DFT results

[PBE+D3(BJ)] β-aluminum trifluoride, neutral fluorine vacancy (V_F) (site 2 of 4), 24-atom supercell, F-rich conditions (remark: doubtful: it includes the strain energy of another functional's geometry): formation energy = 6.84 eV
[PET-OMat-S+D3(BJ) (machine-learned potential)] InGaSe2 (P-3m1), two-dimensional structure, 1 layer thick: formation energy = -0.44 eV/atom
[GGA-PBE] diamond-cubic Ge (Fd-3m) (remark: doubtful): density of states within about 0.2 eV of the Fermi level = 0.028 states/eV per atom
[PBE+D3(BJ)] SnGeSe4 (P-3m1), gallium substituting for germanium (Ga_Ge), site fraction 1/4: lattice constant a = 3.764 Å, lattice constant c = 11.37 Å, mean distance from the doped site to its 6 nearest neighbours = 2.622 Å, change in volume per atom = -1.834 %
[r²SCAN] CsRb6Na5O12 (Pmm2): electron effective mass = 2.06 m_e
[GGA-PBE] rutile CrO2 (P42/mnm), (001) surface, 5.8 Å film: surface energy = 1.11 J/m2
[RPBE] CoCu (P-6m2), (11-20) slab, 12.3 Å thick (remark: doubtful: it includes the strain energy of another functional's geometry): surface energy = 2.15 J/m2
[LDA] VTaO4 (Cmmm), (100) slab, 13.2 Å thick: density of states within about 0.2 eV of the Fermi level = 0.433 states/eV per atom, spin polarisation near the Fermi level = 66.39 %, largest spin moment on one atom = 1.870 μB